Within DFT-r2SCAN, an ordered alloy with C substituting for 1 of 16 Ge atoms in germanium (Fd-3m, No. 227) (charge-neutral Ge15C cell with F-43m symmetry, under [111] uniaxial tensile stress, remaining stresses zero) is found to have a distance between the Ge-C neighbours that the load stretches most (at 12.5% tensile strain) of 2.943 Å, a distance between the Ge-C neighbours that the load stretches most (at 15% tensile strain) of 3.313 Å, a distance between the Ge-C neighbours that the load stretches most (at 17.5% tensile strain) of 3.625 Å and a distance between the Ge-C neighbours that the load stretches most (at 20% tensile strain) of 3.899 Å.